Simulation summary

Pt grain-boundary diffusion in fcc Rh along the Σ5 (310)[001] symmetric tilt boundary by r²SCAN (remark: this method missed its lab check) => ΔE_seg (reference: most stable solute site in bulk Rh, negative = segregation favored) -0.19 eV